Calculated properties

CaFeV(P2O7)2 (P1, #1)
functional: HSE06
calculated electronic band gap: 2.36 eV

Ni9InSn2 (P4/mmm, #123)
functional: r2SCAN
dNN(Ni–Ni): 2.60 angstrom
distance between the nearest nickel and tin atoms: 2.60 angstrom
distance between the nearest nickel and indium atoms: 2.61 angstrom

Zr2FeCoIr2Al2 (P-4m2, #115)
functional: r2SCAN
occupation n_4d per Zr atom: 3.1
occupied Zr 4d band centre relative to EF: -3.22 eV
occupation n_3d per Fe atom: 7.0
occupied Fe 3d band centre relative to EF: -1.57 eV
occupation n_3d per Co atom: 7.8
occupied Co 3d band centre relative to EF: -2.17 eV

BaNiAl4 (Cmcm, #63)
functional: r2SCAN
Vzz(Ba): 6.96 ×10²¹ V/m²
Ba-site field-gradient asymmetry parameter: 0.60
magnitude of e²qQ/h at the Ba site: 39.7 MHz
maximum barium nuclear quadrupole resonance (NQR) frequency: 21.0 MHz
Vzz(Ni): -1.17 ×10²¹ V/m²
Ni-site field-gradient asymmetry parameter: 0.20

RhZrTe2 (P21/c, #14)
functional: r2SCAN+rVV10
Rh 4d projected DOS at the Fermi level (states/eV per Rh atom): 1.10
Zr 4d projected DOS at the Fermi level (states/eV per Zr atom): 0.52
Te 5s projected DOS at the Fermi level (states/eV per Te atom): 0.016
Te 5p projected DOS at the Fermi level (states/eV per Te atom): 0.49

Li2SrPbCl6 (R3, #146)
functional: r2SCAN+rVV10
electron effective mass in the ab plane: 1.1 m₀
me*[001]: 0.53 m₀

RaLa2PtO5 (P4/mbm, #127)
functional: r2SCAN
distance between the nearest platinum and oxygen atoms: 2.02 angstrom
distance between the nearest lanthanum and oxygen atoms: 2.36 angstrom
distance between the nearest radium and oxygen atoms: 2.99 angstrom

YbCuSb2 (P4/nmm, #129)
functional: r2SCAN
remark: metallic, and in good metals electrons carry most of the heat
B/G ratio: 2.23
P-wave velocity VP: 3.32 km s⁻¹
transverse acoustic velocity: 1.76 km s⁻¹
vm: 1.97 km s⁻¹
T_Debye: 207 K
κL,min: 0.47 W m-1 K-1

Ba2Pt3ZnSi4 (P-4m2, #115)
functional: r2SCAN
reflectance (λ = 450 nm): 45 %
reflectance (λ = 550 nm): 54 %
reflectance (λ = 633 nm): 58 %
reflectance (λ = 650 nm): 57 %

Ca4PtGa (C2/c, #15)
functional: r2SCAN
total spin magnetic moment with spin-orbit coupling: 0.23 μB per formula unit

MnGa2WO8 (Cmmm, #65)
functional: r2SCAN+U shifted to the HSE06 gap
static index of refraction (electronic only): 2.34
ion-clamped dielectric constant: 5.49
589 nm refractive index: 2.47
long-wavelength birefringence: 0.269
birefringence at 589 nm: 0.315
direct absorption edge (α = 1 μm⁻¹): 2.98 eV

LaScS2 (R3m, #160)
functional: r2SCAN
magnitude of e²qQ/h at the Sc site: 2.80 MHz
maximum scandium nuclear quadrupole resonance (NQR) frequency: 0.601 MHz

Y6As2P3S (C2/m, #12)
functional: r2SCAN
11 component of the elastic stiffness tensor in Voigt notation: 199 GPa
12 component of the elastic stiffness tensor in Voigt notation: 31.7 GPa
13 component of the elastic stiffness tensor in Voigt notation: 35.6 GPa
22 component of the elastic stiffness tensor in Voigt notation: 169 GPa
23 component of the elastic stiffness tensor in Voigt notation: 66.8 GPa
33 component of the elastic stiffness tensor in Voigt notation: 164 GPa

YBiO2Se (P21/m)
functional: r2SCAN
hole effective mass at 19° from the normal to the ab plane: 0.39 m₀
hole effective mass at 19° from the a axis: 1.4 m₀
mh* along b: 2.7 m₀

Ir6Ga3Sn2B2 (P-62m, #189), Mössbauer hyperfine parameters of 119Sn
functional: r2SCAN
Sn isomer shift δ (vs. CaSnO3 or SnO2): 1.55 mm/s
nuclear quadrupole splitting of Sn: -0.76 mm/s
Vzz(Sn): 9.12 ×10²¹ V/m²
Sn-site field-gradient asymmetry parameter: 0.00

LaIn(AsO4)2 (I-4, #82)
functional: r2SCAN
me* (DOS): 0.34 m₀
effective density of states in the conduction band at 300 K: 5.1e+18 cm^-3
energy separation between the two lowest conduction bands: 3.31 eV
hole effective mass: 3.7 m₀
density-of-states mass md* for holes: 5.5 m₀
effective density of states at the valence band edge at 300 K: 3.2e+20 cm^-3

Ag2BiSnSe4 (R3m, #160)
functional: r2SCAN
reflectance (λ = 450 nm): 55 %
reflectance (λ = 550 nm): 52 %
reflectance (λ = 633 nm): 53 %
reflectance (λ = 650 nm): 53 %

ZrTiSi4 (Amm2)
functional: r2SCAN
⟨q_Bader⟩(Zr): 1.41 e
⟨q_Bader⟩(Ti): 1.27 e
⟨q_Bader⟩(Si): -0.67 e

ZnBeSi2O6 (Ibam)
functional: r2SCAN
mean atomic volume: 12.2 Å3/atom

Y2NiRu (P4/mmm, #123)
functional: r2SCAN
modulus of elasticity in shear: 48.2 GPa
tensile modulus: 125 GPa
negative ratio of transverse to axial strain: 0.30
crystallographic density Dx: 7.24 g/cm3
bulk modulus: 103 GPa
universal anisotropy index (5G_V/GR + KV/KR − 6): 0.35

Na2MgThTe4 (P2/m, #10)
functional: r2SCAN+rVV10 shifted to the HSE06 gap
calculated E_onset − Eg: 0.54 eV
direct absorption edge (α = 10 μm⁻¹): 2.80 eV
coefficient of direct absorption for 589 nm light: 0.64 per μm
theoretical maximum power conversion efficiency of a 0.5 μm thick solar cell from direct absorption: 15.9 %

Tl2HfI2Br4 (C2/m, #12)
functional: r2SCAN+rVV10
valence-band separation Ev1 − Ev2: 0.10 eV

Ti2Ta4Nb (P-1)
functional: r2SCAN
width of the photon-energy range with hyperbolic dispersion: 0.00 eV
average interband ε₂ between 800 and 2500 nm: 56

ZrPS (P4/nmm)
functional: r2SCAN
ε′(633 nm): 4.5
imaginary part of the dielectric function at 633 nm: 11

CuZr5S10 (P1, #1)
functional: r2SCAN
intraband plasma frequency: 1.82 eV
√⟨v_F²⟩: 2.68 ×10⁵ m/s
figure of merit ρ0λ: 42.7 ×10⁻¹⁶ Ω m²
ωp,min: 0.90 eV
ħω_p (max): 2.19 eV
resistivity × MFP along the best axis: 30.8 ×10⁻¹⁶ Ω m²

Rb3PaNp2Se6 (C2/m, #12)
functional: r2SCAN+rVV10
intraband plasma frequency: 0.75 eV
√⟨v_F²⟩: 1.18 ×10⁵ m/s
figure of merit ρ0λ: 127 ×10⁻¹⁶ Ω m²
ωp,min: 0.62 eV
ħω_p (max): 0.95 eV
resistivity × MFP along the best axis: 87.0 ×10⁻¹⁶ Ω m²

TlCrSnS4 (Pm, #6)
functional: r2SCAN+rVV10
mean atomic spin moment of chromium including its induced spin density: 3 μ_B

LaCo3 (R-3m, #166)
functional: r2SCAN
occupation n_5d per La atom: 2.3
occupied La 5d band centre relative to EF: -2.33 eV
occupation n_4f per La atom: 0.2
occupied La 4f band centre relative to EF: -1.86 eV
occupation n_3d per Co atom: 7.7
occupied Co 3d band centre relative to EF: -2.68 eV

K2Cu2ThTe4 (C2/m, #12)
functional: HSE06
calculated electronic band gap: 0.94 eV

YRh3Si2 (Imma, #74)
functional: r2SCAN
imaginary part of the interband dielectric function at 0.5 eV: 33
imaginary part of the interband dielectric function at 0.75 eV: 45
imaginary part of the interband dielectric function at 1 eV: 37
imaginary part of the interband dielectric function at 1.25 eV: 27
imaginary part of the interband dielectric function at 1.5 eV: 25
imaginary part of the interband dielectric function at 2 eV: 22

Tl2ZnV3F12 (C2/m, #12)
functional: r2SCAN+U
Bader volume averaged over Tl sites: 34.9 Å^3
Bader volume averaged over Zn sites: 8.4 Å^3
Bader volume averaged over V sites: 8.4 Å^3
Bader volume averaged over F sites: 14.7 Å^3

orthorhombic MgB12C2
functional: GW (G₀W₀@r2SCAN)
calculated smallest direct band-gap energy Eg,dir: 3.32 eV
Z_VBM: 0.81
Z_CBM: 0.82